At the r2SCAN+rVV10 level, ThO$_{2}$ (111) (fluorite type) covered by Ni (001) (remark: this method failed a lab check: a work of adhesion's change between two substrates) shows an ideal work of separation (W$_{sep}$) of 1.57 J m⁻², a work of adhesion (capped at twice the metal surface energy) of 1.57 J m⁻² and a θ$_{c}$ of 117 deg. In the lab, Ni on ThO2 shows a work of adhesion of 1.1 J/m² (1473 K, solid metal, equilibrium particle profile).

According to r2SCAN+rVV10, tetragonal AlInP$_{2}$ (100) [zincblende (110)] deposited on cubic InP (110) has a separation work of 1.94 J m⁻², a shortest interatomic distance across the interface of 2.38 Å and an interface dipole potential step ΔV of 0.147 eV.

At the r2SCAN+rVV10 with HSE06 band edges level, P63mc PbI2(0001) [4H polytype] on Pnma PbCl2(001) shows a valence-band edge of the film above that of the substrate of 0.640 eV and a conduction-band edge of the film above that of the substrate of -1.42 eV.

At the r2SCAN+rVV10 with HSE06 band edges level, a bilayer with MoS$_{2}$ on top of MoTeSe shows a conduction-band edge of the top layer above that of the bottom layer of 0.0223 eV.

At the r2SCAN+rVV10 level, cubic Ni (111) deposited on hexagonal AlN (0001)A (remark: this method failed a lab check: work of separation) shows a separation work of 3.25 J m⁻².

According to r2SCAN+rVV10 with HSE06 band edges, the rhombohedral CdCl$_{2}$ (0001)/cubic Si (111) heterojunction, coincidence cell 2 has a valence-band edge of the film above that of the substrate of -3.73 eV and a conduction-band edge of the film above that of the substrate of 0.0120 eV.

According to r2SCAN+rVV10, P63/mmc Sm(0001) on Fm-3m BaS(100) (remark: this method failed a lab check: work of separation) has a separation work of 0.916 J m⁻².

According to r2SCAN, the (10-10) surface of Hf6CoSb2 in P-62m (no spin) has a surface energy σ of 1.66 J m⁻².

At the r2SCAN level, amorphous SiO$_{2}$/HfO$_{2}$ with a mixed-oxide dipole layer (75% Rb, 25% La) (remark: a learned potential made the glass) shows a shift in threshold voltage of -1.80 V, an added stack thickness Δt of 2.92 Å and an energy difference ΔE per cation relative to the parent oxide crystal of -1.48 eV.

At the r2SCAN+rVV10 level, cubic K$_{2}$SnCl$_{6}$ (110) deposited on cubic Mg$_{2}$Sn (110) shows a separation work of 1.06 J m⁻², a shortest interatomic distance across the interface of 2.40 Å and an interface dipole potential step ΔV of 0.402 eV.

According to HSE06 + SOC, the InGaAs (In content 56.25%)–In$_{0.5}$Al$_{0.25}$Ga$_{0.25}$As heterointerface, strained to InP (001) has a conduction-band edge of the second layer above that of the first layer of 0.269 eV, a valence-band edge of the first layer above that of the second layer of 0.143 eV, a theoretical band gap of the first layer of 0.601 eV and a theoretical band gap of the second layer of 1.01 eV.

At the r2SCAN+rVV10 with HSE06 band edges level, the cubic RuAl (100)/cubic GaN (110) contact, coincidence cell 2 (remark: this method failed a lab check: a barrier's change between two metals on one substrate) shows an n-type Schottky barrier height of 0.944 eV and a p-type Schottky barrier height of 2.06 eV.

At the r2SCAN+rVV10 level, cubic SrCl$_{2}$ (111) deposited on hexagonal CdSe (0001)A, coincidence cell 2 shows a separation work of 0.290 J m⁻², a shortest interatomic distance across the interface of 2.83 Å and an interface dipole potential step ΔV of -0.188 eV.

At the r2SCAN+rVV10 level, cubic Cu (111) deposited on cubic TmAu (111) shows a separation work of 2.68 J m⁻², a shortest interatomic distance across the interface of 2.59 Å and a Φ(film) − Φ(substrate) of 1.30 eV.

According to r2SCAN+rVV10, hexagonal NbN (10$\bar{1}$0) deposited on trigonal Ta$_{2}$C (01$\bar{1}$1) has a separation work of 3.62 J m⁻², a shortest interatomic distance across the interface of 2.04 Å and a Φ(film) − Φ(substrate) of 0.926 eV.

According to r2SCAN+rVV10, SrSn (010) on top of BaSnF6 (01-12), fit 2 (remark: this method failed a lab check: work of separation) has a separation work of 1.64 J m⁻².

According to r2SCAN, V$_{2}$MnFe in Fm$\bar{3}$m has a mass density of 6.67 g/cm³, an energy relative to competing phases of 15 meV/atom, a cohesive energy (E$_{coh}$) of 4.46 eV per atom and a density of states at the Fermi energy of 0.40 per eV per atom.

According to r2SCAN+rVV10 with HSE06 band edges, P63/mmc GaS(0001) on I41/amd GdVO4(100) (remark: 4f levels left out) has a valence-band edge of the film above that of the substrate of 2.26 eV and a conduction-band edge of the film above that of the substrate of 0.0739 eV.

At the a learned potential, on a structure that it relaxed and DFT didn't level, ZnMnO$_{2}$ in Pmc2$_{1}$ (partner: Pt(111)) shows a work of adhesion to Pt(111) from a machine-learning potential (structure relaxed with the potential, not with DFT) of 1.58 J m⁻², a wetting ratio with Pt(111) from a machine-learned potential (structure relaxed with that potential, not with DFT) of 0.36 and a MLIP interfacial energy with Pt(111) (MLIP-relaxed geometry, no DFT relaxation) of 1.83 J m⁻².

According to r2SCAN+rVV10 with HSE06 band edges, the tetragonal Pb$_{2}$ZrTiO$_{6}$ (110) [perovskite (100)]/orthorhombic Ba$_{2}$ZnAs$_{2}$ (110) heterojunction has a valence-band edge of the film above that of the substrate of -2.94 eV.

According to r2SCAN+rVV10, hexagonal BN (0001) deposited on hexagonal CdSe (0001)A has a separation work of 0.148 J m⁻², a shortest interatomic distance across the interface of 3.30 Å and an interface dipole potential step ΔV of -0.169 eV.

According to r2SCAN+rVV10, Fddd TiSi2(001) on Pm-3m BaSnO3(110), fit 2 (remark: this method failed a lab check: work of separation) has a separation work of 2.52 J m⁻².

According to r2SCAN+rVV10 with HSE06 band edges, the cubic ZrC (100)/rhombohedral GeTe (11$\bar{2}$0) contact (remark: this method failed a lab check: a barrier's change between two metals on one substrate) has an n-type Schottky barrier height of 0.786 eV.

At the r2SCAN+rVV10 with HSE06 band edges level, the trigonal MgBr$_{2}$ (0001)/rhombohedral ZrCl$_{2}$ (0001) heterojunction, coincidence cell 2 shows a valence-band edge of the film above that of the substrate of -3.48 eV and a conduction-band edge of the film above that of the substrate of 0.612 eV.